When CH3OH(a) → CH3(a) + OH(a) on Ru(10-15) precovered with 5.9 × 10¹⁴ C2H5/cm² (supercell area of 1.35 nm²) is calculated with RPBE//rev-vdW-DF2 (remark: not checked against measurements; the layer rearranges into a higher form than its reference, and a lower one may exist; the layer rearranges into a lower form than its reference; the layer has a lower arrangement that the search missed; the search may have missed a lower arrangement of the layer), the reaction energy (each species adsorbed separately) is 0.02 eV.
When Re on Si's site in 4H-SiC (space group P63mc) (4H polytype, hexagonal (h) Si site, charge +1, 2 unpaired electrons, no free-carrier scattering, averaged over directions) is calculated with r2SCAN + T-matrix and Boltzmann transport (remark: this method missed its lab check on dopants that give free carriers; the defect's scattering is probably a little low; leaves out scattering by the defect's spin or reorientation), the lattice thermal conductivity at 300 K (1e17 defects/cm³) is 421 W/(m K), the lattice thermal conductivity at 300 K (1e18 defects/cm³) is 383 W/(m K), the lattice thermal conductivity at 300 K (1e19 defects/cm³) is 288 W/(m K) and the lattice thermal conductivity at 300 K (1e20 defects/cm³) is 135 W/(m K).
We ran RPBE on r2SCAN geometries on the recoil ejection of HfF from the surface of fluorinated monoclinic HfO2 (001) bearing 7.6 bridge-bonded F/nm², then modified by 0.9/nm² substitutions of 2 F for an O (HfF kicked collectively along the outward normal, 3 Hf–O + 3 Hf–F bonds to the surface, Hf depth 1.70 Å below the top atom, cell area 1.06 nm², 0 K) (remark: not checked against measurements) and found that its frozen-atom removal energy (to take neutral HfF far away with every atom frozen) is 18.20 eV.
When Mo(CH2CHCH2)Cp(CO)2 adsorbed on Mo(110) precovered with 9.1 O per nm² (supercell area of 1.75 nm²) is calculated with RPBE//rev-vdW-DF2 (remark: the same calculation in rev-vdW-DF2 missed its lab check on clean surfaces), the adsorption energy (negative if bound) is -0.11 eV.
We ran HSE on interstitial H near the interface of ZrO2/SiO2 on Si(001) (0.7 Å into the amorphous SiO2 from interface 2, the first interface of SiO2 with ZrO2, bonded to 1 O at charge +1, bonded to 2 Zr at charge -1, Fermi level at the VBM of Si, against H2 molecules) (remark: one site in one model; the H stays a proton, with its electrons on the stack's own atoms; not checked against measurements) and found that its formation energy (charge 0) is 1.03 eV.
When hydroxylated monoclinic ZrO2(001), with 7.5 bridging OH per nm², after replacing 0.9 OH per nm² by F (1.07 nm² cell) is calculated with HSE06//r2SCAN+rVV10, the shift of the vacuum level from the unmodified surface (against the potential deep in the slab) is 0.14 eV.
We ran ωB97X-D3(BJ) on the gas-phase protolysis Ta(N(CH3)2)5 + CH3OH → Ta(N(CH3)2)4(CH3O) + HN(CH3)2 and found that its reaction entropy at 298 K and 1 bar is 28.9 J/(mol K) and its zero-point contribution to the reaction enthalpy is 2.1 kJ/mol.
When the complex formed by a C atom occupying an O lattice site and a C atom occupying an O lattice site in alpha-Al2O3 (space group R-3c, #167) (charge 0, C1 symmetry, local vibrational mode: the only one, mainly a stretch of C-C) is calculated with HSE06 at r2SCAN's lattice (remark: its lab check passed, but had no case like this), the harmonic wavenumber is 1233 cm-1.
When a Li atom occupying a Ga lattice site in GaN (charge -2, C3v symmetry, local vibrational mode: the 6th highest of 7, 2-fold degenerate, in a phonon gap) is calculated with r²SCAN, the share of the mode's kinetic energy (on the defect's Li) is 0.30, the share of the mode's kinetic energy (on an N 2.02 Å from the defect's Li, the highest in share of 3 such) is 0.13, the share of the mode's kinetic energy (on an N 2.02 Å from the defect's Li, the 2nd highest in share of 3 such) is 0.12, the share of the mode's kinetic energy (on an N 2.02 Å from the defect's Li, the 3rd highest in share of 3 such) is 0.11, the share of the mode's kinetic energy (on a nearby Ga, the higher in share of 2 such) is 0.03 and the share of the mode's kinetic energy (on a nearby Ga, the lower in share of 2 such) is 0.03.
When Ga substituting for Zr in amorphous Ru50Zr50 (average over sites) is calculated with r²SCAN (remark: not checked against measurements; a learned potential made the glass; only 1 site gave a value; sites were chosen for an easy hop of the host's atom), the binding energy to a neighbouring Zr vacancy (positive if they attract) is 0.01 eV and the barrier to hop into a neighbouring Zr vacancy is 0.23 eV.
We ran PBE0-D3(BJ)//ωB97X-D3(BJ) on the gas-phase protolysis In(CH3)2(NH2) + NH3 → In(CH3)(NH2)2 + CH4 (remark: the same calculation in ωB97M-V missed its lab check on activation energies) and found that its activation enthalpy at 298 K (from separated reactants, singlet path) is 80.1 kJ/mol.
We ran rev-vdW-DF2//r2SCAN+rVV10 on the reaction H2O → OH* + H* (dissociative adsorption) on bare InP(110) (1.47 nm² cell) (remark: r2SCAN+rVV10 missed its lab check on barriers) and found that its activation barrier (from the adsorbed state) is 1.27 eV, its transition-state energy (relative to the separated reactants) is 0.44 eV and its reverse barrier (from an intermediate) is 0.14 eV.
We ran GGA-PBEsol on the band of the symmetric Rh-Ti stretch of Ti bonded to two Cl and four Rh (mixed with the symmetric Ti-Cl stretch of Cl bonded to Rh and Ti; one mode per cell) at the reacting site after the step TiCl3* → TiCl2* + Cl* (earlier: TiCl4 dissociates at its bond to Cl) on bare Rh(111) surface (1.0 nm² surface cell) (remark: the product may have lower forms) and found that its mean length of the stretching bonds is 2.334 Å.
When the reaction C2H2(g) → C2H2* (addition to dangling bonds; one C atom bonds to each site) at two neighbouring rebonded atoms at a step's foot (bare Si and bare Si) on clean stepped Si(001)-2×1 with rebonded SB steps (4.73 nm² supercell) is calculated with RPBE//r2SCAN+rVV10 (remark: r2SCAN+rVV10 missed its lab check on barriers; a barrierless path may exist; a higher saddle may lie on the way; a lower path may exist; the saddle may be that of another motion; the steps were kept buckled, though a level form with spins is lower in some methods), the transition-state energy (relative to the separated reactants) is -0.30 eV.
We ran r²SCAN on a Ga atom (bonded to 4 O; 3.93 Å from the defect) at an O vacancy holding one H (charge -1; as H on metal; the missing O was bonded to 1 In and 2 Ga; nearest metals In at 1.9 Å, Ga at 2.0 Å, Ga at 2.8 Å, Ga at 3.5 Å and Ga at 3.6 Å) in non-crystalline In-Ga oxide of metal composition In:Ga = 1:5 (remark: such values missed their lab check; a learned potential made the glass; it may ionize in a larger cell; metals trap two of the electrons, and in HSE06 such forms are almost never as stable as charge +1) and found that its quadrupole coupling C_Q of ⁷¹Ga is -15.7 MHz and its field-gradient asymmetry η is 0.62.
We ran LAK on r2SCAN geometries on a Ga atom (bonded to 5 O at 1.83 to 1.98 Å) in amorphous In-Ga oxide (In:Ga = 1:1) (defect-free, quenched sample 6) (remark: such values missed their lab check; a learned potential made the glass) and found that its quadrupole coupling C_Q of ⁷¹Ga is 28.1 MHz.
We ran r2SCAN+rVV10 on the etch step (*Ge)(*Si)(*SiH)GeH + HF(g) → (*Ge)(*Si)GeHF + *SiH2 (HF breaking the Ge-Si dimer bond) on Si0.5Ge0.5(100)-(2×1), with one H on each dimer atom (at the Ge that starts bonded to H at 1.54, Si at 2.40, Si at 2.46 and Ge at 2.44 Å, whose 2.46 Å bond breaks, 1.22 nm² cell) (remark: not checked against measurements; one random arrangement of the alloy) and found that its adsorption energy before reaction (negative if bound) is -0.24 eV and its reaction energy (from the separated reactants to the product) is -0.48 eV.
We ran ωB97X-D3(BJ) on the gas-phase protolysis InCl3 + CH3SH → In(CH3S)Cl2 + HCl and found that its In-S distance (new bond in the first product) is 2.33 Å, its In-S Mayer bond order (new bond in the first product) is 1.15, its Hirshfeld charge on the In in the first product is 0.59 e, its H-Cl distance (new bond in the second product) is 1.28 Å and its H-Cl Mayer bond order (new bond in the second product) is 0.99.
We ran r2SCAN+rVV10 on the etch step (*O)3Si(NH2) + HCl(g) → (*O)2SiCl(NH2) + *OH (HCl breaking the Si-O back bond) on α-SiO2 (cristobalite) (101) functionalized with 4.9 NH2 groups per nm² (cell area 1.63 nm²) (remark: the surface is metastable, as it has a lower form; charges from the smooth valence density) and found that its Bader charge of the reacting O atom at the transition state is -1.51 e, its Bader charge of the reacting Si atom at the transition state is 3.14 e, its Bader charge of the reacting Cl atom at the transition state is -0.77 e and its Bader charge of the reacting H atom at the transition state is 0.68 e.
When the complex formed by a Ca atom occupying a Ga lattice site and a N atom occupying an O lattice site in monoclinic Ga2O3 (charge +3, spin 1/2, on the O site with 3 Ga at a mean 1.91 Å and the Ga site with 6 O at a mean 2.00 Å, about C1 symmetry, nucleus: Ga with 3 O at 1.78 to 1.79 Å and 1 N at 2.24 Å, 2.24 Å from the atom with the most spin) is calculated with PBEsol on HSE06 geometries, the quadrupole coupling eQVzz/h of ⁶⁹Ga is 77.1 MHz and the net spin on the atom (in its Voronoi cell) is 0.005 electrons.
We ran r2SCAN+rVV10 on zb-ZnO:Ga with Ga on 12.5% of cation sites and compensating cation vacancies on 6.25% (zero pressure, one Zn39Ga6O48 SQS) and found that its lattice constant a is 4.532 Å.
We ran transition-state theory with Eckart tunneling on ωB97M-V//ωB97X-D3(BJ) on the gas-phase oxygen transfer Ir(hfac)(CO) + N2O → IrO(hfac)(CO) + N2 (hfac: hexafluoroacetylacetonate) (remark: this method missed its lab check on rates; needs a change of spin, so may be far slower; overstated, as the saddle lies below the reactants; strong spin-orbit coupling is left out; a far lower saddle may exist) and found that its log10 of the reaction probability per collision (100 °C, singlet path, high-pressure limit) is -3.6, its log10 of the reaction probability per collision (200 °C, singlet path, high-pressure limit) is -3.7, its log10 of the reaction probability per collision (300 °C, singlet path, high-pressure limit) is -3.7 and its log10 of the reaction probability per collision (400 °C, singlet path, high-pressure limit) is -3.7.
When Cl on O's site next to N on O's site in Cu2O (space group Pn-3m) (charge 0, atom: N with 5 Cu at 1.82 to 1.89 Å, part of the defect) is calculated with PBEsol ΔSCF on r2SCAN geometries (remark: such values missed their lab check), the core-level N 1s binding-energy shift (relative to N on O's site at charge -1) is 1.30 eV.
When the etch step *Al + *OH + HF(g) + H2O(g) → *Al-F + H2O(g) + H2O(g) (HF turning OH into H2O, with H2O as the proton's relay) on AlN(10-10) surface with one OH on every surface Al atom and one H on every surface N atom (cell area 0.93 nm²) is calculated with rev-vdW-DF2//r2SCAN+rVV10 (remark: not checked against measurements; the surface is metastable, as it has a lower form), the activation barrier (from the adsorbed state) is 0.39 eV, the transition-state energy (relative to the separated reactants) is -0.78 eV, the reverse barrier (from the adsorbed products) is 0.53 eV and the overall barrier (largest rise from any state to a later one, desorption included) is 0.91 eV.